First-principles data

monoclinic HfO2, N(i)–Ti(Hf) center, net spin moment: 0 μB for charge -1, 1 μB for charge -2, metastable defect configuration for charge -1 by r²SCAN (remark: one charge is never the lowest (negative U)) -> mass-weighted atomic displacement between the relaxed -1 and -2 charge states 1.59 amu^½ Å, largest atom displacement on changing charge state, -1/-2 0.12 Å
wurtzite ZnO [No. 186], Os(Zn), net spin moment: 2 μB for charge +2, 3 μB for charge +1, metastable defect configuration for charge +2 by HSE06 (remark: the spin is unsure) -> mass-weighted atomic displacement between the relaxed +2 and +1 charge states 4.70 amu^½ Å, largest atom displacement on changing charge state, +2/+1 0.25 Å
m-ZrO2, N(O), O site with Zr coordination number 3 and average bond distance 2.09 Å, supercell moment 1 μB for charge 0, 0 μB for charge -1, metastable atomic arrangement for charge -1 by HSE06 (remark: one charge is never the lowest (negative U)) -> mass-weighted atomic displacement between the relaxed 0 and -1 charge states 2.17 amu^½ Å, largest atom displacement on changing charge state, 0/-1 0.14 Å
zinc-blende SiGe [No. 216], Ag(Si), atomically ordered alloy, net magnetization 2 μB/cell (q = -1), 1 μB/cell (q = -2) by HISS (remark: the spin is unsure) -> mass-weighted atomic displacement between the relaxed -1 and -2 charge states 2.06 amu^½ Å, largest atom displacement on changing charge state, -1/-2 0.07 Å
bixbyite In2O3, V(In)–Ti(In) center, In sites with 6 O ligands, mean bond length 2.18 Å, and 6 O ligands, mean bond length 2.19 Å, net spin moment 2 μB when the charge is +2 and 1 μB when it is +1 by HISS (remark: the same atoms are lower as another defect) -> mass-weighted atomic displacement between the relaxed +2 and +1 charge states 3.09 amu^½ Å, largest atom displacement on changing charge state, +2/+1 0.17 Å
diamond (C), Mg(C), total spin moment of 2 μB in the 0 charge state and 1 μB in the -1 charge state by DD-r2SCAN -> mass-weighted atomic displacement between the relaxed 0 and -1 charge states 0.43 amu^½ Å, largest atom displacement on changing charge state, 0/-1 0.07 Å
HfZrO4 [Pc], Fe on Hf's site, net spin 4 μB at charge +2 and 5 μB at charge +1, in a metastable form at charge +2 by r²SCAN (remark: the same atoms are lower as another defect; may be a broken-symmetry spin state; the spin is unsure) -> mass-weighted atomic displacement between the relaxed +2 and +1 charge states 2.90 amu^½ Å, largest atom displacement on changing charge state, +2/+1 0.42 Å
c-BN, Ti(B), total spin moment of 1 μB in the 0 charge state and 2 μB in the -1 charge state by r²SCAN -> mass-weighted atomic displacement between the relaxed 0 and -1 charge states 0.57 amu^½ Å, largest atom displacement on changing charge state, 0/-1 0.06 Å
InGaZnO4 [No. 10], V(Ga)–Sn(Ga) center, ordered-cation model, N↑ − N↓ equivalent to 2 μB at q = 0 and 1 μB at q = -1 by r²SCAN (remark: one charge is never the lowest (negative U); the spin is unsure) -> mass-weighted atomic displacement between the relaxed 0 and -1 charge states 0.96 amu^½ Å, largest atom displacement on changing charge state, 0/-1 0.05 Å
4H-SiC, V(C)–Al(Si) center, hexagonal (h) Si site and quasicubic (k) C site, spin moment 0 μB (q = -1) and 1 μB (q = -2), metastable at q = -1 by DD-r2SCAN (remark: the spin is unsure) -> mass-weighted atomic displacement between the relaxed -1 and -2 charge states 1.91 amu^½ Å, largest atom displacement on changing charge state, -1/-2 0.23 Å
beta-Si3N4 [No. 176], V(N)–C(Si) center, N site, CN = 3 (Si), d_avg = 1.73 Å, M = 0 μB (q = +1), 1 μB (q = 0) by r²SCAN -> mass-weighted atomic displacement between the relaxed +1 and 0 charge states 1.11 amu^½ Å, largest atom displacement on changing charge state, +1/0 0.23 Å
wurtzite AlN, K(Al), total spin moment of 0 μB in the +2 charge state and 1 μB in the +1 charge state by DD-r2SCAN (remark: the spin is unsure; may be a broken-symmetry spin state) -> mass-weighted atomic displacement between the relaxed +2 and +1 charge states 1.24 amu^½ Å, largest atom displacement on changing charge state, +2/+1 0.10 Å
diamond cubic Si [Fd-3m], Se on Si's site next to interstitial F, net spin 0 μB at charge +1 and 1 μB at charge 0 by r²SCAN (remark: it has rearranged away from the named sites; depends on the cell's size) -> mass-weighted atomic displacement between the relaxed +1 and 0 charge states 2.75 amu^½ Å, largest atom displacement on changing charge state, +1/0 0.54 Å
zinc-blende CdTe [No. 216], Tc(Cd), total spin moment of 4 μB in the +1 charge state and 5 μB in the 0 charge state by HSE06 (remark: the spin is unsure) -> mass-weighted atomic displacement between the relaxed +1 and 0 charge states 6.41 amu^½ Å, largest atom displacement on changing charge state, +1/0 0.18 Å
2H-WSe2 [P63/mmc], P on Se's site, net spin 1 μB at charge 0 and 0 μB at charge -1 by HISS -> mass-weighted atomic displacement between the relaxed 0 and -1 charge states 0.97 amu^½ Å, largest atom displacement on changing charge state, 0/-1 0.05 Å
rutile TiO2 [P42/mnm], Pt on Ti's site, net spin 2 μB at charge +2 and 1 μB at charge +1 by DD-r2SCAN (remark: the spin is unsure; depends on the cell's size) -> mass-weighted atomic displacement between the relaxed +2 and +1 charge states 2.31 amu^½ Å, largest atom displacement on changing charge state, +2/+1 0.17 Å
ZnTe [No. 216], Sb(Zn), total spin moment of 0 μB in the +1 charge state and 1 μB in the 0 charge state by DD-r2SCAN -> mass-weighted atomic displacement between the relaxed +1 and 0 charge states 11.05 amu^½ Å, largest atom displacement on changing charge state, +1/0 0.84 Å
beta-Ga2O3 [No. 12], V(O)–C(O) center, at O sites with 3 Ga neighbors (average 1.91 Å) and 4 Ga neighbors (average 2.01 Å), spin moment 1 μB in the +1 charge state and 0 μB in the 0 charge state, with the 0 charge state in a metastable structure by r²SCAN (remark: one charge is never the lowest (negative U)) -> mass-weighted atomic displacement between the relaxed +1 and 0 charge states 3.69 amu^½ Å, largest atom displacement on changing charge state, +1/0 0.42 Å
α-quartz SiO2 [P3221], Ga on Si's site next to Zr on Si's site, net spin 2 μB at charge +1 and 1 μB at charge 0, in a metastable form at charge +1 by HISS (remark: the same atoms are lower as another defect) -> mass-weighted atomic displacement between the relaxed +1 and 0 charge states 3.49 amu^½ Å, largest atom displacement on changing charge state, +1/0 0.31 Å
tungstenite (WS2) [No. 194], Ti(W), total spin moment of 0 μB in the 0 charge state and 1 μB in the -1 charge state by HISS -> mass-weighted atomic displacement between the relaxed 0 and -1 charge states 0.42 amu^½ Å, largest atom displacement on changing charge state, 0/-1 0.01 Å
an O vacancy near the interface of orthorhombic HfO2(100) on amorphous SiO2, 3.3 Å into the amorphous SiO2 from interface 2, at a site bonded to 2 Si by HSE06 (remark: one site in one model; this method missed its lab check; includes rebonding) -> ΔQ between the relaxed geometries of charge states +2 and 0 13.6 amu^½ Å
zinc-blende ZnS, Cu(Zn), total spin moment of 1 μB in the 0 charge state and 0 μB in the -1 charge state by HSE06 -> mass-weighted atomic displacement between the relaxed 0 and -1 charge states 2.18 amu^½ Å, largest atom displacement on changing charge state, 0/-1 0.10 Å
alpha-Al2O3 [No. 167], Mo(Al), total spin moment of 2 μB in the -1 charge state and 1 μB in the -2 charge state by HISS -> mass-weighted atomic displacement between the relaxed -1 and -2 charge states 1.43 amu^½ Å, largest atom displacement on changing charge state, -1/-2 0.12 Å
rock-salt MgO, Re(Mg), total spin moment of 1 μB in the +4 charge state and 2 μB in the +3 charge state by DD-r2SCAN (remark: an unsure charge correction) -> mass-weighted atomic displacement between the relaxed +4 and +3 charge states 1.07 amu^½ Å, largest atom displacement on changing charge state, +4/+3 0.09 Å
diamond-cubic Ge [Fd-3m], C on Ge's site next to P on Ge's site, net spin 1 μB at charge 0 and 0 μB at charge -1 by DD-r2SCAN (remark: the pair isn't bound at some charges) -> mass-weighted atomic displacement between the relaxed 0 and -1 charge states 1.42 amu^½ Å, largest atom displacement on changing charge state, 0/-1 0.15 Å
interstitial C near the interface of nitrided SiO2 on the polar faces of 4H-SiC, 2.2 Å into the amorphous SiO2 from interface 2, the C face, (000-1), of 4H-SiC against nitrided SiO2, bonded to 1 O + 1 Si at charge +2, bonded to 1 O + 2 Si at charge -2 by HSE06 (remark: one site in one model; one charge is only metastable; includes a wider rearrangement of the stack; its rebonding leaves an atom further out short of a bond; the defect moves or rebonds away from this site; not converged with the cell's size; this method missed its lab check; includes rebonding) -> ΔQ between the relaxed geometries of charge states 0 and -1 9.5 amu^½ Å
Ga on Hf's site near the interface of amorphous HfO2 on amorphous InGaZn4O7, 1.0 Å into the amorphous HfO2 from interface 1, at a site bonded to 7 O by HSE06 (remark: one site in one model; a metastable level; includes a wider rearrangement of the stack; involves a charge at which the stack's own anions bond to each other; not converged with the cell's size; this method missed its lab check; includes rebonding) -> ΔQ between the relaxed geometries of charge states +1 and 0 22.5 amu^½ Å
tetragonal SrTiO3 [I4/mcm], Ir on Ti's site, net spin 1 μB at charge 0 and 0 μB at charge -1 by HISS (remark: depends on the cell's size; may include a distortion of the host itself) -> mass-weighted atomic displacement between the relaxed 0 and -1 charge states 1.86 amu^½ Å, largest atom displacement on changing charge state, 0/-1 0.08 Å
GaSb-I, Ni(Ga), total spin moment of 2 μB in the -1 charge state and 1 μB in the -2 charge state by DD-r2SCAN -> mass-weighted atomic displacement between the relaxed -1 and -2 charge states 2.87 amu^½ Å, largest atom displacement on changing charge state, -1/-2 0.12 Å
an O vacancy near the interface of amorphous HfO2 on monolayer WS2, 4.2 Å into the amorphous HfO2 from interface 1, at a site bonded to 3 Hf by HSE06+D3(BJ) (remark: one site in one model; one charge is only metastable; a lower structure may be missing; this method missed its lab check; includes rebonding) -> ΔQ between the relaxed geometries of charge states +2 and 0 12.4 amu^½ Å
near-interface Al_Zr in an a-ZrO2/a-Al2O3 stack, d = 0.7 Å from interface 1 into a-ZrO2, local coordination 7 × O by HSE06 (remark: one site in one model; a metastable level; includes a wider rearrangement of the stack; not converged with the cell's size; this method missed its lab check; includes rebonding) -> ΔQ between the relaxed geometries of charge states 0 and -1 16.0 amu^½ Å
cubic InP [No. 216], Os(In), total spin moment of 0 μB in the +1 charge state and 1 μB in the 0 charge state by HSE06 -> mass-weighted atomic displacement between the relaxed +1 and 0 charge states 2.44 amu^½ Å, largest atom displacement on changing charge state, +1/0 0.12 Å